Simulation summary

Within r²SCAN, the 119Sn Mössbauer spectrum of Sr3AgSn2 in Pnma is found to have a ⟨δ⟩ relative to CaSnO3 or SnO2 of 1.95 mm/s.
Cu3Bi7Pb3Ag2S16 in P21/m, no. 11 was studied in r²SCAN, where its Cu–S nearest-neighbor distance equals 2.25 Å, its Ag–S nearest-neighbor distance equals 2.44 Å, its Bi–S nearest-neighbor distance equals 2.59 Å and its Pb–S nearest-neighbor distance equals 2.85 Å.
NiMg14SrO16 in Pmmm, no. 47 was studied in r²SCAN+U, where its DOS effective mass md* of the conduction band equals 17 mₑ, its effective conduction band density of states (300 K) equals 1.8e+21 cm⁻³, its energy separation to the next conduction band of the same spin equals 0.18 eV, its hole effective mass mp* equals 0.77 mₑ, its valence-band density-of-states effective mass equals 5.3 mₑ and its effective density of states at the valence band edge at 300 K equals 3.1e+20 cm⁻³.
Within r²SCAN, YAcB2O6 in C2/c, no. 15 is found to have a b-axis hole effective mass of 1.3 mₑ, a mh* along [101] of 1.4 mₑ and a hole mass mh at 15 degrees from [10−1] of 7.5 mₑ.
VSe2 in Cmce was studied in r²SCAN+rVV10, where its total magnetic moment per atom equals 0.0 μB/atom.
C18H9BBrF2N3 in P-1, no. 2 was studied in r²SCAN+rVV10 shifted to the HSE06 gap, where its long-wavelength index of refraction equals 2.08, its electronic dielectric constant equals 4.31, its n(589 nm) equals 2.82, its optical anisotropy Δn in the long-wavelength limit equals 0.919, its birefringence at a wavelength of 589 nm equals 2.403 and its photon energy at which the direct absorption coefficient reaches 1 μm⁻¹ equals 2.22 eV.
AlGa3Mg4Sr2 in P-4m2, no. 115 was studied in r²SCAN, where its electronic density of states at the Fermi level N(EF) equals 0.48 per eV per atom.
Ru2MnTa in P4/mmm, no. 123 was studied in r²SCAN, where its calculated electronic band gap Eg with SOC included equals 0.00 eV.